Computed values

Crystal & Symmetry & Functional & Formation energy [eV/atom] \\
\hline
C$_6$H$_{10}$Cl$_2$Cu$_2$N$_2$O$_2$ & C2/c & r2SCAN+rVV10 & -0.3 \\